First-principles data

Mg₂SiTe₄ [I-4, #82], (121) slab by r2SCAN => surface energy per unit area 0.41 J/m2
BeSiO₃ [Aem2, #39], (102) slab by r2SCAN => surface energy per unit area 1.66 J/m2
Be2SiTe4 [I-4], (105) surface by r2SCAN+rVV10 (remark: may be polar) => surface energy per unit area 0.62 J/m2
germanium dioxide (GeO₂) [Pbcn, #60], (011) slab by r2SCAN => surface energy per unit area 1.38 J/m2
Ti₃Sc₄O₁₂ [R3m, #160], (10-11) slab by r2SCAN => surface energy per unit area 0.88 J/m2
TiIrPt6BeSi [I4mm], (118) surface by r2SCAN => surface energy per unit area 2.08 J/m2
Al₃Co₂Mn₅V₂ [I-4m2, #119], (116) slab by r2SCAN => surface energy per unit area 2.11 J/m2
La₂GeTe [R-3m, #166], (10-14) slab by r2SCAN+rVV10 => surface energy per unit area 0.71 J/m2
tungsten trioxide (WO₃) [P3, #143], (10-10) slab by r2SCAN => surface energy per unit area 0.60 J/m2
Bi₄GeO₇Te [Pmc2₁, #26], (100) slab by r2SCAN (remark: may be polar) => surface energy per unit area 1.10 J/m2
Rb4FeCrO8 [P21/m], (10-2) surface by r2SCAN => surface energy per unit area 0.27 J/m2
AgSrLiSiS₄ [I-4, #82], (001) slab by r2SCAN+rVV10 => surface energy per unit area 0.67 J/m2
Cr₂Co₄O₉ [P-3c1, #165], (01-12) slab by r2SCAN => surface energy per unit area 1.65 J/m2
Y₆Al₂CH [Fm-3m, #225], (110) slab by r2SCAN => surface energy per unit area 1.16 J/m2
BiGa₄Sb₃ [I-42m, #121], (001) slab by r2SCAN => surface energy per unit area 0.67 J/m2
Al₂IrOs [Fm-3m, #225], (311) slab by r2SCAN => surface energy per unit area 2.99 J/m2
Mg₂NaK₃Si₂O₈ [Pca2₁, #29], (100) slab by r2SCAN+rVV10 => surface energy per unit area 1.13 J/m2
NiAs-type magnesium polonide, (10-11) slab by r2SCAN+rVV10 => surface energy per unit area 0.48 J/m2
PbAs₂Te₄ [C2/c, #15], (11-1) slab by r2SCAN+rVV10 => surface energy per unit area 0.26 J/m2
SnCdCs₂Te₄ [C2/c, #15], (001) slab by r2SCAN+rVV10 => surface energy per unit area 0.21 J/m2
SnInAgSe₄ [I-4, #82], (110) slab by r2SCAN+rVV10 => surface energy per unit area 0.59 J/m2
MgIn2SiP4 [I-42m], (110) surface by r2SCAN => surface energy per unit area 0.82 J/m2
LaFe6Ni2TlSb24 [R-3], (01-12) surface, no spin by r2SCAN (remark: may be polar) => surface energy per unit area 0.94 J/m2
LuS2 [P21/c], (100) surface by r2SCAN+rVV10 => surface energy per unit area 0.80 J/m2
GaAuTe₂ [P4₂/mbc, #135], (211) slab by r2SCAN+rVV10 => surface energy per unit area 0.41 J/m2
Ni₂₀Mg₃B₆ [Fm-3m, #225], (311) slab, non-spin-polarized by r2SCAN => surface energy per unit area 2.43 J/m2
Pd2InSb [P4/mmm], (101) surface by PBEsol => surface energy per unit area 0.69 J/m2
GaMg₂SbN₄ [I-42m, #121], (102) slab by r2SCAN => surface energy per unit area 1.88 J/m2
TaSc₃S₇ [R-3, #148], (10-14) slab by r2SCAN => surface energy per unit area 0.45 J/m2
4H-aluminum nitride, (10-10) slab by r2SCAN => surface energy per unit area 2.79 J/m2
NbGaSi [Fdd2], (110) surface by r2SCAN => surface energy per unit area 1.80 J/m2
V4NiB4 [C2/m], (201) surface, no spin by r2SCAN => surface energy per unit area 3.78 J/m2